| Compound | Symmetry | Functional | Result |
|---|---|---|---|
| AgAu₇Zn₂ | I4/mmm | r2SCAN | nearest-neighbour bond length d(Au–Zn) 2.65 Å; nearest-neighbour bond length d(Ag–Au) 2.80 Å |
| DyFe₆Ga₆ | Immm | r2SCAN | elastic modulus c44 51.1 GPa; elastic modulus c55 76.9 GPa; elastic modulus c66 57.5 GPa |
| NbCo2Rh | P4/mmm | r2SCAN | magnetic moment per atom 0.45 μB per atom |
| Ta₃WMo | C2/m | r2SCAN | elastic modulus c11 380 GPa; elastic modulus c12 169 GPa; elastic modulus c13 174 GPa; elastic modulus c22 326 GPa; elastic modulus c23 213 GPa; elastic modulus c33 306 GPa |
| Co₈FeS₈ | Fm3̄m | r2SCAN | unscreened Drude plasma energy 2.23 eV; lowest plasmon excitation energy 4.69 eV; spectral width of the transmission window above the plasmon 0.00 eV; solar-weighted absorptance of an optically thick sample 43 %; visible transmittance T_vis at a film thickness of 10 nm 12 %; average interband dielectric loss factor ε″ over the 800–2500 nm band 29 |
| LaCuO₃ | Pbcm | r2SCAN shifted to the HSE06 gap | index of refraction for a-polarized light (589 nm) 2.27; refractive index n along [010] at λ = 589 nm 2.47; c-axis refractive index at 589 nm 2.88 |
| La3Zn2Ga | Cmmm | r2SCAN | elastic modulus c11 91.2 GPa; elastic modulus c12 22.2 GPa; elastic modulus c13 39.1 GPa; elastic modulus c22 88.1 GPa; elastic modulus c23 36.5 GPa; elastic modulus c33 67.6 GPa |
| Fr₂CoSiO₄ | Cmc2₁ | r2SCAN+U | unsigned on-site spin magnetic moment (Co, w/ SOC) 2.47 μB |